Simulation summary

N2 adsorbed on the clean NiSi(010) surface, indexed in the Pnma setting with b shortest, coverage 0.89 × 10¹⁴ cm⁻², molecular state / vdW-DF2 (remark: the thin slab distorts; the surface is metastable, as it has a lower form) / min. d(N–Ni), adsorbate N to surface Ni 1.98 angstrom